Calculated properties

Crystal & Space group & Functional & Mean atomic volume [Å³ per atom] \\
\hline
Zn2SnSiSb3P & P1 & GGA-PBEsol & 27 \\
Cd$_{2}$Ag$_{3}$ & Immm, No. 71 & PET-OMat-S (machine-learned potential) & 19 \\
Ag2InSn & Amm2 & SG4 & 21 \\
CsKZrF$_{6}$ & P312, No. 149 & r²SCAN & 23 \\
CuAuSn & R-3m & r2SCAN+SOC & 19 \\
Cd$_{4}$S$_{3}$Se & P3m1, No. 156 & vdW-DF-cx & 26 \\
Li2PbGeSe4 & I-42m & WC & 24 \\
NaLuO$_{2}$ & P6$_{3}$/mmc, No. 194 & rev-vdW-DF2 & 13 \\